Calculated properties

1. magnesium cadmium mercury telluride MgCd2HgTe4 in Pm: r2SCAN meta-GGA calculated smallest direct gap 0.903 eV
2. NaRb2TeF in P4/mmm: HSE06 hybrid DFT calculated band gap 2.1 eV